Simulation summary

Formula & Space group & System & Method & Specific surface energy [J/m²] \\
\hline
(110)-oriented Zr2CrZn surface & P4/mmm, tetragonal & 6.9 Å thin film & GGA-PBEsol & 1.90 \\